DFT results

crystal; symmetry; method; formation energy [eV/atom]
Mg2Ge2AsP3; C2; DFT-LDA; -0.3
LiRh2Al; Fm-3m; DFT (PBEsol); -0.6
HfZrSi4C6; Cm; mBEEF; -0.2
SrLaSi2; Cmcm; r2SCAN meta-GGA; -0.7